- gas-phase reaction HfI4 + SiCl(OSiH3)3 → HfClI3 + SiI(OSiH3)3, second reactant: a molecular model of a chloride; surface modeled: silica: CCSD(T)//ωB97X-D3(BJ) (remark: not checked against measurements) ΔH of reaction at 298 K 9.6 kJ/mol
- gas-phase reaction IrCl(CO)3 → IrCl(CO)2 + CO: ωB97M-V//PBE0-D3(BJ) (remark: not checked against measurements) molar reaction enthalpy at 298 K 141.3 kJ/mol